Compound	Space group	System	Theory	Result	lab value
Sr$_4$LaO(BO$_3$)$_3$	Cm, #8	holes	r2SCAN+SOC	Seebeck coefficient α for a doping density of 1e+18/cm³ at 900 K 807 μV/K; Seebeck coefficient α for a doping density of 1e+19/cm³ at 900 K 609 μV/K; Seebeck coefficient α for a doping density of 1e+20/cm³ at 900 K 411 μV/K; Seebeck coefficient α for a doping density of 1e+21/cm³ at 900 K 212 μV/K	-
half-Heusler ZrIrAs	F-43m	at 600 K	r2SCAN meta-GGA	lattice thermal conductivity κ$_L$ 6.0 W m⁻¹ K⁻¹; isotopically pure lattice thermal conductivity 6.0 W m⁻¹ K⁻¹; lattice thermal conductivity at a grain size of 100 nm 4.1 W m⁻¹ K⁻¹; thermal diffusivity α (lattice only) 2.8 mm²/s; constant-volume heat capacity 2.13 MJ/(m³ K); mode-heat-capacity-weighted average anharmonic linewidth as a percentage of frequency 1.2	-
olivine-type lithium magnesium orthophosphate	-	at 300 K	r2SCAN meta-GGA	κ$_{lat}$ (a axis) 4.3 W m⁻¹ K⁻¹; LTC along the b-axis 6.3 W m⁻¹ K⁻¹; κ$_{ph}$ ∥ c 5.7 W m⁻¹ K⁻¹	thermal conductivity 7.1 W/(m K) (ceramic, sintered at 950 °C)
BeZnGe$_2$As$_4$	I$\bar{4}$, #82	at 600 K	r2SCAN meta-GGA	median phonon MFP for thermal transport 140 nm; median speed of heat-carrying phonons 2.6 km s⁻¹; median relaxation time of heat-carrying phonons 44 ps	-
TlTbTe$_2$	R$\bar{3}$m, #166	electrons as charge carriers	HSE06 hybrid DFT	max. power factor/τ (T = 300 K) 26 ×10¹⁰ W/(m K² s); max. power factor/τ (T = 600 K) 55 ×10¹⁰ W/(m K² s); max. power factor/τ (T = 900 K) 79 ×10¹⁰ W/(m K² s)	-
BaCe$_2$CoS$_5$	I4/mcm, #140	at 300 K	r2SCAN meta-GGA	ω at 50% κ$_{ph}$ accumulation (100 nm grains) 47 cm-1; ω at 90% κ$_{ph}$ accumulation (100 nm grains) 150 cm-1	-
Ba$_3$InCl$_3$F$_6$	P6$_3$/m, #176	-	r2SCAN meta-GGA	average on-site force constant of Ba 89 N/m; average on-site force constant of In 322 N/m; average on-site force constant of Cl 48 N/m; average on-site force constant of F 90 N/m	-
CrSiAsO	Pmc21	at 300 K	r2SCAN meta-GGA	κ$_L$ ∥ a (within one 100 nm grain) 2.0 W m⁻¹ K⁻¹; κ$_L$ along b in a single 100 nm grain 1.6 W m⁻¹ K⁻¹; intragrain lattice thermal conductivity along c for a grain size of 100 nm 2.0 W m⁻¹ K⁻¹	-